Task: estimate the r2SCAN+U result for CrRhO4 [Cmmm, #65].
Answer: stiffness coefficient c11 544 GPa, stiffness coefficient c12 34.1 GPa, stiffness coefficient c13 143 GPa, stiffness coefficient c22 464 GPa, stiffness coefficient c23 181 GPa and stiffness coefficient c33 492 GPa

Q: What does r2SCAN+rVV10 give for C15H12BrN3O [P21]?
A: The stiffness coefficient c44 is 4.5 GPa, the stiffness coefficient c55 is 4.0 GPa, the stiffness coefficient c66 is 7.0 GPa, the stiffness coefficient c15 is -1.5 GPa, the stiffness coefficient c25 is 1.1 GPa and the stiffness coefficient c35 is -0.6 GPa.